First-principles data

When SiB2S3 (R-3) is calculated with r²SCAN, the mean atomic volume is 19.6 Å^3/atom.
When a (311)-oriented surface of Zr9S (Fddd) is calculated with r²SCAN, the surface energy per unit area is 1.61 J m⁻².